Computed values

CH3CH2OH adsorbed on Mo(110) precovered with 1.7 PhEt per nm², 1.75 nm² cell, PhEt: ethylbenzene / rev-vdW-DF2 (remark: the search may have missed a lower arrangement of the layer) / minimum adsorbate–surface O–Mo distance 2.35 Å / d$_{max}$(C-H) within the adsorbate 1.11 Å / C–C bond length in the adsorbate 1.51 Å / intra-adsorbate C–O bond length 1.45 Å / intra-adsorbate O–H bond length 0.99 Å